{"formula": "Ga5N3P2", "sg": "R3m, #160", "case": "biaxially strained by +1.5% in the (0001) plane", "xc": "PBEsol", "cell volume per atom [Å³/atom]": 15}
{"formula": "FeB-type TiSi", "sg": "Pnma, #62", "case": "shear strain of +3% between the [010] and [001] directions", "xc": "HSE06", "electronic density of states near the Fermi level (within about 0.2 eV) [states/eV per atom]": 0.197, "total energy per atom referenced to zero strain [meV atom⁻¹]": 4.282, "shear stress σs [GPa]": 3.120}